* RbCuZrTe3 (rubidium copper zirconium telluride) [P21/m], (001) surface plane: band alignment (HSE06, as a correction to r2SCAN+rVV10) (remark: about 2.5 eV more on a face of like energy) E$_{CBM}$ − E$_{CBM}$(InP) for the most stable facet in HSE06 -0.31 eV
* Sr2FeTaO6 [C2/m], (11-1) surface: band alignment (HSE06, as a correction to r2SCAN+rVV10) (remark: from the mean of two faces 2.4 eV apart; about 1.3 eV less on a face of like energy) E$_{CBM}$ − E$_{CBM}$(InP) for the most stable facet in HSE06 1.99 eV